DFT results

Calculations on the reaction HF(g) → F(surface) + 1/2 H2(g) on bare Ag(111) following fluorine adsorption, 4.6 × 10¹⁴ cm⁻² F added (0.86 nm² supercell) with RPBE//r²SCAN+rVV10 (remark: r2SCAN+rVV10 missed its lab check) yield an average reaction energy from zero to this coverage of 0.49 eV.
With rev-vdW-DF2, we obtain for the band of the Si-O stretch of OH bonded to Si (mixed with the bend of OH bonded to Si; motion of the slab's own bonds; 2 modes per cell) at the reacting site after the step O-Mo(NMe2)3* → O-MoH(NMe2)2* + MeN=CH2 (earlier: Mo(NMe2)4 binds at O-H and loses NMe2 as HNMe2) on OH-terminated α-cristobalite SiO₂(101) with 4.9 single Si-OH groups per nm² (1.6 nm² surface cell) (remark: the product may have lower forms) a mean length of the bonds involved in the stretch of 1.635 Å.
With r²SCAN ΔSCF on r²SCAN+rVV10 geometries, we obtain for a C atom (in C4F5; bonded to 2 F and C; C-F 1.32 to 1.33 Å, C-C 1.34 Å) of reacted hexafluorobutadiene (split into C4F5 (on O) and F (on Hf)) on aminated monoclinic HfO2(001), with 3.8 bridging NH2 and 3.8 bridging OH per nm² (coverage 0.95 per nm²) (remark: not checked against measurements; the surface is metastable, as it has a lower form; other products may be lower) a C 1s XPS chemical shift referenced to the C atom bonded to C and 2 F in the free C₄F₆ molecule of -2.91 eV, a C 1s chemical shift in the initial-state approximation, referenced to carbon bonded to 2 F and one C in the free C₄F₆ molecule of -1.55 eV and a ΔBE_final-state(C 1s) vs. C bonded to 2 F and C in C₄F₆(g) of -1.36 eV.
Calculations on solid Ga2(C4H11OSi)2(CH2SiMe3)4 (C4H11OSi has SMILES C[Si](C)(C)C[O-], CH2SiMe3 has SMILES C[Si](C)(C)[CH2-]) (molecular solid crystallizing in P1̄, primitive cell containing 2 formula units) with r²SCAN-D4//rev-vdW-DF2 (remark: the same calculation in rev-vdW-DF2 missed its lab check on differences between like compounds; melting and decomposition are ignored; this method overstates metal-organics' vapor pressures, on average over tenfold) yield a decadic logarithm of the saturation pressure p_sat in Pa at 25 °C of -4.1, a decadic logarithm of the saturation pressure p_sat in Pa at 150 °C of 3.2, a decadic logarithm of the saturation pressure p_sat in Pa at 200 °C of 5.0, a decadic logarithm of the saturation pressure p_sat in Pa at 250 °C of 6.5 and a T_sub(P_vap = 1 Torr) of 398 K.
Calculations on an O atom (bonded to 2 In, 1 Ga and 1 Zn; 2.97 Å from the defect) at an O vacancy (charge 0; the missing O was bonded to 1 In, 1 Ga and 2 Zn; nearest metals Zn at 1.8 Å, In at 1.9 Å, Zn at 1.9 Å, Ga at 2.5 Å and Zn at 3.4 Å) in amorphous In-Ga-Zn-O (In:Ga:Zn = 1:1:2) with r2SCAN (remark: not checked against measurements; a learned potential made the glass; with the core hole its sign may differ) yield an initial-state oxygen 1s core-electron binding energy minus its mean value in the film without defects of -0.06 eV and an O 1s BE shift (initial state only, same atom, defective minus pristine) of 0.09 eV.
Calculations on initially bare tetragonal SrTiO3(001), TiO2-ended, after replacing 14.9 O per nm² by S (1.21 nm² supercell) with r²SCAN+rVV10 (remark: a rebuilt layer, which a real surface needn't reach) yield an E_HOMO of the slab's top half (vs. vacuum level) of -6.82 eV and a conduction band minimum of the slab's upper half relative to vacuum of -5.04 eV.
Calculations on the activated complex in the gas-phase protolytic reaction between GaHF₂ and H₂ that yields GaH₂F and HF (on the singlet surface) with ωB97X-D3(BJ) yield an absolute frequency of the imaginary mode of 1082 cm-1, a bond length d_Ga–H of the additional bond between the two reacting species of 1.84 Å, a Ga-H Mayer bond order (extra bond between the reactants) of 0.19 and a Hirshfeld partial charge summed over the first reactant's atoms of -0.04 e.
With HSE06 on r²SCAN geometries, we obtain for an O atom (of a hydroxyl; neighbours Zn at 1.99 Å (which has 4 O), Zn at 2.00 Å (5 O), Zn at 2.07 Å (5 O); H at 1.008 Å; 1.01 Å from the defect) at interstitial H (charge +1; as a hydroxyl; nearest metals Zn at 2.4 Å, Zn at 2.5 Å, Zn at 2.5 Å, Zn at 2.6 Å and Zn at 2.8 Å) in amorphous GaZnO_x (Ga/Zn = 1/5) (remark: such values missed their lab check; a learned potential made the glass; includes a lasting rearrangement of the glass) a ¹⁷O NMR quadrupolar coupling parameter C_Q of -3.91 MHz and an EFG tensor asymmetry of 0.35.
Calculations on substitutional Sc on one Si site 1.9 Å below the Si-terminated TaSi₂(101̄2) surface with rev-vdW-DF2 yield a Sc z-coordinate relative to the top atoms of the clean slab (positive towards vacuum) of -1.94 Å, a Δr(Sc) relative to the lattice site of 0.11 Å, a nearest-neighbor Sc–Si distance of 2.68 Å, a nearest-neighbor Sc–Ta distance of 2.70 Å, a q_Bader(Sc) of 1.18 e and a maximum host-atom displacement of 0.24 Å.
Calculations on gaseous TiF4(CO) (name: carbonyltetrafluorotitanium) with ωB97M-V//ωB97X-D3(BJ) yield a Ti(3d) character of the attached electron's orbital after anion fragmentation of 73 %, a F(2p) character of the attached electron's orbital after anion fragmentation of 14 %, a fraction of the fragmented anion's excess-electron orbital lying outside the occupied free-atom shells of 10 % and an RMS radius of the excess-electron orbital in the fragmented anion of 1.1 Å.
With r²SCAN+rVV10//rev-vdW-DF2, we obtain for the reaction Rh(CH2CHCH2)(CO)2* → Rh(CH2CHCH2)(CO)* + CO* on Si-terminated MnP-type RhSi(011) (axes b < a < c) precovered with 7.6 CH3 per nm² (1.58 nm² cell) (remark: the same calculation in rev-vdW-DF2 missed its lab check on clean surfaces' barriers; the barrier may be far too high, as the path may not begin at the reactant's lowest pose; the layer rearranges into a higher form than its reference, and a lower one may exist; the search may have missed a lower arrangement of the layer; the clean surface's value is doubtful) a TS energy shift, covered minus clean surface, gas-referenced of 2.42 eV.
Calculations on Cl substituting for Si at the coincidence interface of tetragonal MoSi2(110) with O-terminated α-quartz SiO2(0001) (one solute atom per 1.59 nm², matched at 9:7 surface cells, rotated by 19°, SiO2 strained by 4.4% and 4%) with r2SCAN (remark: this method missed its lab check; an idealized interface, with no sites tried inside the SiO2; the partner has distorted; the fracture surfaces are metastable; the conductor would break within itself first; the bare oxygen-rich face may have a lower form) yield a Rice-Wang ΔW_sep per solute, solute retained on the cleaved MoSi₂ surface (< 0 embrittling) of -2.15 eV and a change in work of separation per unit area, solute on the MoSi₂ fracture surface of -0.22 J/m2.
Calculations on the reaction Zn-O + H2 → Zn-H + H-O of one molecule with one Zn-O bond in a-InGaZnO₄ (one site picked for a low TS, d(Zn–O) = 2.05 Å, CN(attacked Zn) = 4 O, CN(leaving O) = 2 Ga + 2 Zn, angles to the bond at O = 99°, 113°, 126°) with r²SCAN+rVV10 (remark: a learned potential made the glass; reducing the cations instead may be far more favourable) yield a theoretical Eg(Γ) at the transition state of 1.49 eV and a theoretical cell bandgap at the Γ point after the reaction of 1.56 eV.
With r²SCAN+rVV10, we obtain for the ligand transfer F* + Ga(NMe2)3 → NMe2* + GaF(NMe2)2, which hands NMe2 to a top Zn atom (originally bonded to 4 F and 1 O) on fluorinated wurtzite ZnO(10-10), with 11.9 F per nm² (1.34 nm² cell) (remark: not checked against measurements; the surface is metastable, as it has a lower form) a reactant adsorption energy before reaction (negative means binding) of -2.48 eV and an overall reaction energy, separated reactants to separated products of -0.72 eV.
With harmonic transition-state theory on rev-vdW-DF2, we obtain for the reaction Ir(Me-amd)(CO)2* → Ir(Me-amd)(CO)* + CO* on Ir(111) precovered with 1.9 Me-amd per nm² (1.61 nm² cell, Me-amd: N,N'-dimethylacetamidinate) (remark: this method missed its lab check on clean surfaces' barriers; may be too fast, as any rise to the separated fragments isn't counted) a log10 of the forward rate constant in s⁻¹ at 200 °C of 10.8, a log10 of the forward rate constant in s⁻¹ at 300 °C of 11.1, a log10 of the forward rate constant in s⁻¹ at 400 °C of 11.3 and a log10 of the reactive sticking probability at 300 °C, assuming no blocking by the layer of 0.0.
Calculations on the (Oᵢ + Oᵢ) complex in zincblende GeSi (an ordered alloy, charge 0, Cs symmetry, local vibrational mode: the 2nd highest of 7, mainly a stretch of Si-O) with RPBE at r²SCAN's lattice yield an ω_harm (64-site cell, 1 k-point) of 879 cm-1.
With PBEsol ΔSCF on r²SCAN+rVV10 geometries, we obtain for a Cl atom (bonded to Zr; 1.7 Å above the adsorbate-free surface's top heavy atom) of intact adsorbed ZrCl4 on Al₂O₃ (amorphous, bare surface) (adsorbate coverage of 0.90 per nm²) (remark: not checked against measurements; one small patch, and a learned potential made the glass; at best metastable, as a reacted form is lower) a Cl 2p3/2 core-electron binding energy shift (ΔCEBE) relative to Cl bound to Zr in an isolated ZrCl₄ molecule of -1.31 eV.
With DD-PBE0, we obtain for one water molecule incorporated either molecularly or dissociatively (two OH) in amorphous GaZnO of composition Ga:Zn = 1:2 (at a site beside a void where it rests at charge 0 as two hydroxyls, with O bonded to Ga at 1.86 Å, Ga at 1.88 Å, and O bonded to Zn at 2.01 Å, Zn at 2.06 Å, Zn at 2.07 Å, Fermi level at the conduction band minimum, against water vapour) (remark: a learned potential made the glass; not checked against measurements, and a related check on crystals missed; without dispersion; one site in one model; includes a lasting rearrangement of the glass) a defect formation energy E^f[X^q] for q = 0 of -1.20 eV.
Calculations on the (Y_Zr + N_O) complex in monoclinic O₂Zr (q = +1, 3-coordinate O site, point group C1) with HSE06 at r²SCAN's lattice yield a N–O bond length at the defect of 1.371 Å.
Calculations on the etch step (*N)2(*NH)SiH + HF(g) → (*N)(*NH)SiHF + *NH (HF breaking the Si-N back bond (to *N)) on β-Si₃N₄ (0001) slab, Si-H coverage 6.0 nm⁻² and NH coverage 6.0 nm⁻² (cell area 1.50 nm²) with r²SCAN+rVV10 yield a bond length d_Si–F in the product for the bond formed in the reaction of 1.61 Å and a bond length d_N–H in the product for the bond formed in the reaction of 1.01 Å.
Calculations on the reaction RuO(cymene)* → Ru(cymene)* + O* on Ru(10-11) (cymene: p-cymene) with harmonic transition-state theory on RPBE//rev-vdW-DF2 yield a log10 of the reverse reaction rate per site in s⁻¹ at unit coverages and 300 °C of 0.4.
With r2SCAN, we obtain for S on O's site next to S on O's site in beta-Ga2O3 (C2/m) (in its lowest form at each charge) (remark: not checked against measurements) a lowest eigenvalue of the elastic dipole tensor in charge state +2, with the Fermi level at the VBM (positive for lattice expansion) of 11.9 eV, an intermediate principal value of the elastic dipole tensor (positive = expansive) for charge state +2, Fermi level at the VBM of 24.4 eV and a maximum principal elastic dipole, charge +2, EF − E_VBM = 0 (positive for expansion) of 33.2 eV.
Calculations on the reaction Zr(MeCp)2* → Zr(cyclo[C(CH3)CHCCHCH])(MeCp)* + H* on Al-terminated D023-ZrAl3(110) with harmonic transition-state theory on r²SCAN+rVV10//rev-vdW-DF2 (remark: the same calculation in rev-vdW-DF2 missed its lab check on barriers; the barrier may be too low, as DFT didn't follow the whole path) yield a log10 of the forward rate constant in s⁻¹ at 200 °C of 6.2, a log10 of the forward rate constant in s⁻¹ at 300 °C of 7.4 and a log10 of the forward rate constant in s⁻¹ at 400 °C of 8.3.
Calculations on a loss peak (mostly the Si-H stretch of SiH bonded to Ge and two Si) in the infrared difference spectrum (after less before, reacting groups only, field normal to the surface, 20 cm-1 line width) of the step B2H6(g) → BH3* + BH3(g) (at two bonded surface atoms (bare Ge and bare Ge)) on otherwise hydrogen-covered silicon (110) face (1.3 nm² surface cell) with r²SCAN+rVV10 (remark: not checked against measurements; the product may have lower forms) yield an integrated IR intensity of a single line as high as the loss peak, per cell of 10 km/mol.
With rev-vdW-DF2, we obtain for an ordered monolayer of the carboxylic acid C7HF5O2 (R-COOH → RCOO* + H*, R = pentafluorophenyl, H* on a surface anion) on bare anatase TiO2(101) (2.07 molecules per nm², 2 per cell) a mean molecule–substrate bond count of 2 per molecule and a mean d(O_mol–Ti_surf) of 2.08 Å.
Calculations on a Feᵢ center in cubic AsGa (charge +1, spin 3/2, about C3v symmetry, nucleus: Ga with 4 As at 2.39 to 2.50 Å and 1 Fe at 2.62 Å, 2.62 Å from the atom with the most spin) with HSE06 (remark: the isotropic part lacks core polarization) yield a gallium-69 hyperfine parameter along the principal axis of weakest coupling of -20.2 MHz, a middle principal value of A(⁶⁹Ga) by magnitude of -20.2 MHz and a principal value of A(⁶⁹Ga) with the greatest magnitude of -20.9 MHz.
With rev-vdW-DF2, we obtain for the cleavage of one Cl atom from adsorbed SiBrCl to form SiBr* and Cl* on the Sc/Si termination of ScSi(010) (axes chosen so that c < a < b) (remark: this method missed its lab check; the barrier may be far too high, as the path may not begin at the reactant's lowest pose; the saddle is mainly another motion than the bond's breaking) a reaction barrier measured from the adsorbed reactant of 0.63 eV.
With r2SCAN, we obtain for a Zn atom (bonded to 4 O; 2.92 Å from the defect) at an O vacancy holding two H (charge 0; as two H on metals; the missing O was bonded to 3 In and 1 Zn; nearest metals In at 2.1 Å, In at 2.1 Å, Zn at 2.3 Å, In at 2.5 Å and Zn at 2.9 Å) in amorphous In-Ga-Zn-O (In:Ga:Zn = 3:1:1) (remark: such values missed their lab check; a learned potential made the glass; the sign means little, as η is near 1) a QCC C_Q for Zn-67 of -19.7 MHz and an EFG tensor asymmetry of 0.99.
Calculations on a free-standing wire, 0.57 nm across and running along [010], of Ni₂Si (Pnma, orthorhombic) (9 atoms per unit cell, composition Ni₆Si₃, T = 300 K, transport along the wire axis) with RPBE on rescaled r²SCAN geometries (remark: not checked against measurements; functionals differ widely on its moments) yield a G↑/(G↑ + G↓) in the ballistic limit (↑ = majority spin) of 33 %.
Calculations on a C atom (bonded to H, 2 C and Ru; one of 6 alike) of intact adsorbed Ru(EtCp)2 on clean Cu₂O(111) (adsorbate coverage of 0.81 per nm²) with r²SCAN ΔSCF on r²SCAN+rVV10 geometries (remark: its lab check passed, but had no case like this; another termination may be more stable; the surface is metastable, as it has a lower form) yield a C 1s binding energy (referenced to the vacuum level of the adsorbate-free surface, calibrated to one measured line) of 289.99 eV.
With DD-r²SCAN, we obtain for a Nᵢ center in HfO₄Zr (Pc, monoclinic) (M_tot = 1 μ_B at q = +2, M_tot = 0 μ_B at q = +1, metastable state at q = +1) a (+2/+1) double donor level above the valence band of 1.92 eV and a (+2/+1) double donor level below the conduction band of 4.41 eV.
With LC-ωPBE-D3(BJ)/SMD//B3LYP-D4, we obtain for In-Sb bond oxidation in an aqueous medium with Br₂ as the oxidizing agent (InSb represented by an In(OH)₂(H₂O)-SbH₂ cluster) (multistep oxidation in 1 M etchant with 3 extra explicit solvent waters) (remark: this method missed its lab check; no saddle was found, so a constrained structure stands in for it; includes the metal's uptake of water; the metal may hold too few waters) a Gibbs free energy of the 1st TS referenced to reactants at infinite separation, Sb–Br forming and Br–Br cleaving, T = 25 °C of 8.7 kJ/mol.